Computed values

AuBr₃₂Cl₁₆Sr₁₆Tl₁₅ in No. 1 by r²SCAN+rVV10 => bulk modulus 24 GPa